Computed values

Lu2IrAgBi2 (space group R3m), Ru substituting for Ir, 1 in 4; GGA-PBE; density of states within about 0.4 eV of the Fermi level: 0.222 states/eV per atom
tantalum titanium carbide (Ta₃TiC₄) (space group Pm3̄m, No. 221); r²SCAN (remark: doubtful); density of states within about 0.4 eV of the Fermi level: 0.323 states/eV per atom
Ag-Al compound AgAl (space group P2/m, No. 10), Au-on-Ag substitution (next to 10 Ag and 2 Al), 1 out of 16; GGA-PBE (remark: doubtful); density of states within about 0.4 eV of the Fermi level: 0.291 states/eV per atom
Ru-Ir-Cu-Al compound Ru₄IrCu₃Al₆ (space group Amm2, No. 38); r²SCAN; density of states within about 0.4 eV of the Fermi level: 0.450 states/eV per atom
zirconium titanium silicide (ZrTiSi₂) (space group Pmn2₁, No. 31); GGA-PBE; density of states within about 0.4 eV of the Fermi level: 0.382 states/eV per atom
zirconium titanium silicide (ZrTiSi₄) (space group Amm2, No. 38); revPBE; density of states within about 0.4 eV of the Fermi level: 0.274 states/eV per atom
Co7Cu3 (space group Amm2), Ni substituting for Co (site 6 of 7), 14.3% Ni; GGA-PBEsol; density of states within about 0.4 eV of the Fermi level: 0.933 states/eV per atom; spin polarisation near the Fermi level: -56.48 %; net spin moment of the cell: 9.911 μB; largest spin moment on one atom: 1.652 μB
AlB2-type hafnium diboride, vanadium-on-Hf substitution, 1 out of 8; LDA; density of states within about 0.4 eV of the Fermi level: 0.173 states/eV per atom
moncheite (platinum ditelluride), neutral Te-on-Pt antisite defect, 27-site supercell; r²SCAN+rVV10; density of states within about 0.4 eV of the Fermi level: 0.400 states/eV per atom
potassium nickel selenide (KNi₂Se₂) (space group I4/mmm, No. 139), Mn-on-Ni substitution, 1 out of 10; LDA (remark: doubtful: the run may have ended in a false, metastable or unconverged electronic or spin state); density of states within about 0.4 eV of the Fermi level: 1.234 states/eV per atom; net spin moment of the cell: 0.000 μB; largest spin moment on one atom: 0.000 μB
niobium aluminum carbide (Nb₄AlC₃) (space group P6₃/mmc, No. 194), Hf-on-Nb substitution (3-fold site), 12.5% Hf doping; LDA; density of states within about 0.4 eV of the Fermi level: 0.250 states/eV per atom
Ba-Sn compound BaSn₃ (space group P6₃/mmc, No. 194), neutral N interstitial defect, 24-site supercell; GGA-PBEsol; density of states within about 0.4 eV of the Fermi level: 0.420 states/eV per atom
MoSiC₂ (space group P3m1, No. 156); r²SCAN; density of states within about 0.4 eV of the Fermi level: 0.320 states/eV per atom
strontium titanium niobium oxide (Sr₂TiNbO₆) (space group P4/mmm, No. 123), Mn-on-Ti substitution, 1 out of 4; r²SCAN; density of states within about 0.4 eV of the Fermi level: 0.180 states/eV per atom; spin polarisation near the Fermi level: -1.21 %; net spin moment of the cell: 4.393 μB; largest spin moment on one atom: 4.015 μB
Au5Sb (space group R32), Cd substituting for Sb, 1 in 4; GGA-PBEsol; density of states within about 0.4 eV of the Fermi level: 0.296 states/eV per atom
ruthenium (space group Cmcm, No. 63); MS2; density of states within about 0.4 eV of the Fermi level: 0.787 states/eV per atom
molybdenum tungsten silicide (MoWSi₄) (space group Cmmm, No. 65), neutral Si vacancy defect (next to 3 Mo, 5 Si and 2 W), 36-site supercell; r²SCAN+rVV10; density of states within about 0.4 eV of the Fermi level: 0.293 states/eV per atom
beta1-NiZn (space group P4/mmm, No. 123); GGA-PBEsol; density of states within about 0.4 eV of the Fermi level: 0.363 states/eV per atom
CuAu7 (space group Fm-3m), Pt substituting for Cu, 1 in 4; r²SCAN; density of states within about 0.4 eV of the Fermi level: 0.279 states/eV per atom
aluminum (space group Fm3̄m, No. 225), substitutional Cd, 1 out of 27; AM05; density of states within about 0.4 eV of the Fermi level: 0.384 states/eV per atom
Ir-Co-Cu-Al compound IrCoCuAl₃ (space group P4mm, No. 99), Ga-on-Al substitution (next to 4 Cu and 4 Ir), 1 out of 12; GGA-PBEsol; density of states within about 0.4 eV of the Fermi level: 0.297 states/eV per atom; spin polarisation near the Fermi level: 1.65 %; net spin moment of the cell: 1.284 μB; largest spin moment on one atom: 0.380 μB
ScTaC2 (space group R-3m), neutral Ta vacancy, 28-atom cell; optB88-vdW; density of states within about 0.4 eV of the Fermi level: 0.335 states/eV per atom
TiNbAlC (space group P-6m2), under +0.5% of biaxial strain in the (0001) plane; r²SCAN; density of states within about 0.4 eV of the Fermi level: 0.326 states/eV per atom
ThCo2Si2 (space group I4/mmm), Ga substituting for Si, 1 in 10; GGA-PBEsol; density of states within about 0.4 eV of the Fermi level: 0.779 states/eV per atom; net spin moment of the cell: 4.124 μB; largest spin moment on one atom: 0.435 μB